Computed values

[PET-OMAD-S (machine-learned potential)] RbLaS2 [R-3m] (remark: without LO-TO splitting): top zone-centre optical mode = 202 cm^-1
[PBEsol] Cs2YbCl4 [I4/mmm], +1.5% biaxial strain in the (001) plane, other dimensions held (remark: doubtful): shortest Cl–X distance (X in the first shell) = 2.662 Å, maximum first-shell Cl–neighbour separation r_max = 2.673 Å